First-principles data

Q: What does MACE-MPA-0 (machine-learned potential) give for PrPtPdIn (#186)?
A: The lowest optical phonon at the zone centre (negative if imaginary) is 48.43 cm⁻¹.

Q: What does r2SCAN meta-GGA give for HfZr2N3 (P21/m)?
A: The lowest optical phonon at the zone centre (negative if imaginary) is 113.8 cm⁻¹.

Q: What does r2SCAN meta-GGA give for Pt16ZrBi (C2/m)?
A: The lowest optical phonon at the zone centre (negative if imaginary) is 64.53 cm⁻¹.

Task: estimate the SevenNet-0 (machine-learned potential) result for Cs2FeH4 (#139).
Answer: lowest optical phonon at the zone centre (negative if imaginary) -208.5 cm⁻¹

Task: estimate the r2SCAN meta-GGA result for MgPb5Se2Te4 (#156).
Answer: lowest optical phonon at the zone centre (negative if imaginary) 17.73 cm⁻¹

Q: What does DFT (PBEsol) give for CdPbP2 (#115)?
A: The lowest optical phonon at the zone centre (negative if imaginary) is 47.26 cm⁻¹, the reflectance at 589 nm is 33.88 %, the refractive index at 589 nm is 3.230, the extinction coefficient at 589 nm is 1.283, the refractive index at 193 nm is 1.109 and the extinction coefficient at 193 nm is 2.336.

Q: What does MEAM (force field) give for Mn4Ni5 (#139) (remark: not the ground state)?
A: The lowest optical phonon at the zone centre (negative if imaginary) is 158.3 cm⁻¹.

Q: What does PET-OMAD-S (machine-learned potential) give for B6P5Sb (#8)?
A: The lowest optical phonon at the zone centre (negative if imaginary) is 107.7 cm⁻¹.

Task: estimate the PET-OMAD-S (machine-learned potential) result for ordered Al2.5Ga1.5N3Sb (#8).
Answer: lowest optical phonon at the zone centre (negative if imaginary) 78.05 cm⁻¹

Q: What does AM05 give for 3C-SiC (F-43m) (-1% biaxial strain in the (111) plane)?
A: The lowest optical phonon at the zone centre (negative if imaginary) is 797.2 cm⁻¹, the mean electronic relative permittivity is 7.007, the long-wavelength refractive index (mean over directions) is 2.647 and the birefringence (extraordinary less ordinary index) is 0.016.
In experiments on unstrained SiC (3C, F-43m), the electronic permittivity is 6.52 (index squared extrapolated to zero photon energy, refractive index extrapolation) and the refractive index is 2.7 (300 K). In experiments on unstrained SiC (phase not stated), the size of the birefringence is 0.043 (single crystal, at 589 nm).

Task: estimate the PET-OMAD-S (machine-learned potential) result for Ca5PdAg4 (#123).
Answer: lowest optical phonon at the zone centre (negative if imaginary) 39.17 cm⁻¹

Task: estimate the PET-OMat-S (machine-learned potential) result for BaAgAuSiTe3Se (P1).
Answer: lowest optical phonon at the zone centre (negative if imaginary) 23.65 cm⁻¹